Computed values

compound	system	method	remark	shortest edge of the pseudocubic cell [Å]	middle edge of the pseudocubic cell [Å]	longest edge of the pseudocubic cell [Å]
antipolar orthorhombic Pbca Hf0.5Zr0.5O2 with cation fractions of 6.25% yttrium and 3.12% tungsten	zero external stress, random alloy modelled by one Zr15Hf14Y2WO64 SQS	r2SCAN	not checked against measurements	5.040	5.095	5.257
antipolar orthorhombic (Pbca) Hf0.75Zr0.25O2 with Ti on 3.12% of the cation sites	stress-free, one quasi-random Hf23Zr8TiO64 cell	r2SCAN	not checked against measurements	5.007	5.064	5.231
germanium-doped Hf0.75Zr0.25O2, antipolar orthorhombic phase (Pbca), dopant concentration 6.25% of cation sites	zero external stress, random alloy modelled by one Hf23Zr7Ge2O64 SQS	PBEsol	not checked against measurements	4.993	5.039	5.196
tetragonal (P42/nmc) ZrO2:N,Cl with anion-site concentrations of 3.12% N and 3.12% Cl	Zr32O60N2Cl2 supercell, zero stress	LDA	not checked against measurements; the tetragonal cell is distorted, and is tetragonal only on average	5.077	5.091	5.186
antipolar orthorhombic Pbca ZrO2 with cation fractions of 6.25% yttrium and 6.25% vanadium	zero external stress, random alloy modelled by one Zr28Y2V2O64 SQS	PBEsol	not checked against measurements	5.016	5.071	5.237